Simulation summary

With ωB97X-D3(BJ), we obtain for the gas-phase reaction HF + Si(O)(OSiH3)2 → SiF(OH)(OSiH3)2 (second reactant: a molecular model of a silanone, which is an Si=O; surface modeled: silica) a reaction-centre Si charge in the product by Hirshfeld partitioning of 0.62 e. Calculations on the gas-phase reaction CH3CH2SH + cyclo[OSiH2OSiH2] → CH3CH2SSiH2OSiH2OH (second reactant: a molecular model of a siloxane ring of two Si; surface modeled: silica) with ωB97X-D3(BJ) yield a reaction-centre Si charge in the product by Hirshfeld partitioning of 0.38 e.